DFT results

Formula; Space group; Theory; Result
Cs2PbHgO4; C2; DFT-HSE06; "calculated least direct gap 2.76 eV; calculated band gap with spin-orbit coupling 2.60 eV; calculated least direct gap with spin-orbit coupling 2.77 eV"
Rb2SrZn3F12; R-3m; DFT-r2SCAN; "quadrupole coupling size (Sr) 61.8 MHz; highest NQR line (Sr) 10.3 MHz; field gradient Vzz (Zn) 2.40 ×10²¹ V/m²; field gradient's asymmetry (Zn) 0.73; quadrupole coupling size (Zn) 7.09 MHz; highest NQR line (Zn) 1.96 MHz"